AuNaKAsO4 (space group I-4) by SCAN (remark: doubtful: it includes the strain energy of another functional's geometry) → mixing enthalpy with respect to I-42m KNa2AsO4 and I-42m KAu2AsO4 1.296 meV atom⁻¹
Hf2Zn (space group I4/mmm), (100) surface, 11.2 Å film by HSE06 (remark: doubtful: it includes the strain energy of another functional's geometry) → surface energy 2.09 J/m^2
LaYCo2 (space group Amm2), (010) surface, 10.0 Å film by r2SCAN → average nearest-neighbor distance 2.446 Å, height difference between the highest and lowest nuclei in the film 8.468 Å, smallest interatomic separation 2.159 Å
Bi2InPd6 (10-10) surface (space group P-62m), film thickness 13.0 Å by r2SCAN → surface energy 0.95 J/m^2
SrB2SnS6 (space group P-1) by SevenNet-l3i5+D3(BJ) (machine-learned potential) → mean atomic volume 22.2 Å^3/atom
tantalum disulphide (space group C2/m) by r²SCAN+D3(BJ) → DOS within ~0.4 eV of E_F 0.468 states/eV per atom
Ca4Zn3In (space group I4/mmm), (100) surface, 13.0 Å film by N12 → work function φ 2.88 eV
Al6P5Sb (space group P3m1), S substituting for P (S_P) (site 5 of 5), 1 in every 15 substituted by rMS-RPBEl → substitution energy 0.74 eV
IrBa3O6, film with its surfaces parallel to the (010) planes, with a thickness of about 12 Å, orientation given in the ordered crystal's own axes by HSE06 (remark: not the ground state) → maximum spin magnetic moment on a single atom 1.447 μ_B
ZnYPS (space group R-3m) by rev-vdW-DF2 (remark: without LO-TO splitting) → highest-frequency Γ mode without LO–TO splitting 296 cm-1
Nb5Mo4 (space group I4/mmm) by PBEsol → calculated bandgap 0.00 eV
V3SiC (110) surface (space group Cmcm), film thickness 11.5 Å by HISS → DOS within ~0.2 eV of E_F 0.404 states/eV per atom